{"formula": "Rb3FeO3", "sg": "C2/m", "case": "double counting: following, kelvin: 600", "xc": "PBEsol+DMFT at 600 K, paramagnetic", "energy gap from paramagnetic DMFT [eV]": 3.2, "largest long-time local moment (z component, paramagnetic DMFT) [μ_B]": 4.60, "maximum instantaneous local moment along a single axis (DMFT) [μ_B]": 4.66}
{"formula": "D0a NbNi3", "xc": "PBEsol+DMFT at 600 K with a fixed double counting", "relative DMFT spectral weight of the magnetic ions at the poorer gap edge (taken as 0 for no gap or a gap set by a wide band) [%]": 0.00}
{"formula": "SnVO2 (tin vanadium oxide)", "sg": "R-3m", "xc": "r²SCAN", "volume per atom [A^3/atom]": 14}
{"formula": "LiGe3SbTe5", "sg": "R3m", "xc": "AMSET (on r2SCAN's bands)", "electron mobility in the cell [cm² V⁻¹ s⁻¹]": 185.7, "hole mobility in the cell [cm² V⁻¹ s⁻¹]": 116.9}
{"formula": "BaCo5P3", "sg": "Cmcm", "xc": "r²SCAN", "volume per atom [A^3/atom]": 14}
{"formula": "Sc2O2S (scandium oxysulfide)", "sg": "P63/mmc", "xc": "r²SCAN", "electronic contribution to the dielectric constant from r2SCAN": 5.81}
{"formula": "Mn-Au compound MnAu7", "sg": "I4/mmm", "xc": "r²SCAN", "modulus of elasticity in shear [GPa]": 27, "elastic modulus (E) [GPa]": 76}
{"formula": "Mn-Fe-Ga compound Mn2FeGa3", "sg": "P4/mmm", "case": "(110) face", "xc": "r²SCAN", "work function φ [eV]": 4.5}
{"formula": "HgAl2Sb2O7", "sg": "R32", "xc": "AFQMC on cohesion (against r2SCAN)", "AFQMC correction to the cohesive energy [eV/atom]": 0.01}
{"formula": "PF5 (phosphorus(V) fluoride)", "sg": "P63/mmc", "xc": "evGW0", "calculated band-gap energy [eV]": 14.2}
{"formula": "Zr-Co compound Zr3Co", "sg": "Cmcm", "xc": "r²SCAN", "highest magnetic moment on any atom [μ_B]": 0.86, "magnetization [T]": 0.00, "magnitude of the spin polarisation of the Fermi-level density of states [%]": 0.00, "energetic preference for ferromagnetism over the lowest-lying alternative ordering [meV per magnetic atom]": -14}
{"formula": "Th4NSe3", "sg": "Cmmm", "xc": "r²SCAN", "magnetization M [μB/atom]": 0.0}
{"formula": "FeCo6", "sg": "C2/m", "xc": "r²SCAN", "formation energy [eV/atom]": -0.1}
{"formula": "perovskite ScVO3", "xc": "r2SCAN+DMFT at 600 K", "share of a single magnetic ion species in the poorer gap edge's states by dynamical mean field theory (DMFT) [%]": 85}
{"formula": "monoclinic calcium pyroniobate", "xc": "an optimally tuned hybrid (PBE-based, with a spin-orbit correction)", "min. direct gap minus Eg (optimally tuned hybrid DFT) [eV]": 0.00}
{"formula": "Zn2ScSbO6", "sg": "R3", "xc": "HSE", "calculated band-gap energy [eV]": 4.5}